First-principles data

Sc4AgAl3 (space group I4/mmm) by PET-OMat-S (machine-learned potential) (remark: doubtful: it relaxed to a cell whose proportions differ from the given one's by over 8%) => bulk modulus K 76 GPa
Ag2Pt3Ba (space group P6/mmm) by PBEsol => bulk modulus K 133 GPa
ordered ZnS0.6Te0.4 (space group C2) by Stillinger-Weber (force field) => bulk modulus K 88 GPa
Ni3InAl2 (space group P4/mmm) by PET-OMat-S (machine-learned potential) => bulk modulus K 138 GPa
Ca3AlO (space group Pm-3m) by HSE06 => bulk modulus K 53 GPa
Cu2Co3Ge (space group Cmmm) by PBEsol => bulk modulus K 197 GPa
WCoCu (space group Imm2) by PET-OMat-S (machine-learned potential) => bulk modulus K 227 GPa
CsCl-type ZnLu by LDA => bulk modulus K 83 GPa
GaSc2P (space group R-3m) by PBEsol => bulk modulus K 79 GPa
FeCu2Zn4 (space group I4/mmm) by PBEsol => bulk modulus K 110 GPa
In2ZnCu3Hf3Mg3 (space group Imm2) by r2SCAN => bulk modulus K 96 GPa
SrInAs (space group P3m1) by PBEsol => bulk modulus K 39 GPa